First-principles data

[r²SCAN] tetragonal Al4FeGe2Th2(001) (space group I4/mmm): surface formation energy = 0.98 J/m²
[r2SCAN+rVV10] tetragonal AgGaHg2Se4(105) (space group I-4): surface formation energy = 0.42 J/m²
[r2SCAN+rVV10] tetragonal BaSbTl2(101) (space group P4/mmm) (remark: perhaps lowered by a distortion): surface formation energy = 0.51 J/m²
[r²SCAN] orthorhombic LaN2Ti(102) (space group Pmmn): surface formation energy = 1.37 J/m²
[LDA] trigonal AuNiSn2(10-11) (space group P-3m1), no spin: surface formation energy = 1.27 J/m²
[r²SCAN] hexagonal GeTi2(10-12) (space group P6_3/mmc): surface formation energy = 1.78 J/m²
[r²SCAN] rhombohedral Al3Ca2Si(21-31) (space group R-3m): surface formation energy = 0.97 J/m²
[r²SCAN] hexagonal Al3C3Lu(10-10) (space group P6_3/mmc): surface formation energy = 1.96 J/m²
[r²SCAN] A-site-ordered perovskite Cu3O12V4Y(100): surface formation energy = 1.32 J/m²
[r²SCAN] Zr3As (space group P42/n), (100) surface: surface formation energy = 1.84 J/m²
[r²SCAN] monoclinic Al3N4Y(31-3) (space group Cm): surface formation energy = 1.32 J/m²
[r²SCAN] B4C (space group Cm), (010) surface: surface formation energy = 3.80 J/m²
[r²SCAN] cubic CdRh2Sc(111) (space group Fm-3m): surface formation energy = 1.89 J/m²
[r²SCAN] tetragonal La4O2Si(101) (space group I4/mmm): surface formation energy = 0.82 J/m²
[r²SCAN] Sc2Mg2Ni (space group I4/mmm), (105) surface, no spin: surface formation energy = 1.05 J/m²
[r²SCAN] triclinic AgAs8O32Sr3Zr4(101) (space group P1): surface formation energy = 0.55 J/m²
[r²SCAN] orthorhombic GeLiO4Sc(301) (space group Pnma): surface formation energy = 1.23 J/m²
[r²SCAN] hexagonal AsLaPd(10-12) (space group P6_3/mmc): surface formation energy = 0.99 J/m²
[r2SCAN+rVV10] Zr3SiN (space group Cmcm), (011) surface: surface formation energy = 2.37 J/m²
[r²SCAN] orthorhombic BCuSSe(012) (space group I2_12_12_1): surface formation energy = 0.40 J/m²
[r²SCAN] hexagonal AlC2Hf4N(10-12) (space group P6_3/mmc): surface formation energy = 2.15 J/m²
[r2SCAN+rVV10] 1T-MoS2(10-10) (remark: perhaps lowered by a distortion): surface formation energy = 0.30 J/m²
[r²SCAN] trigonal CoGa3Lu2(10-11) (space group P-3m1) (remark: perhaps lowered by a distortion): surface formation energy = 1.26 J/m²
[r²SCAN] Ba7Ca(O2)8 (space group Cm), (11-1) surface: surface formation energy = 0.49 J/m²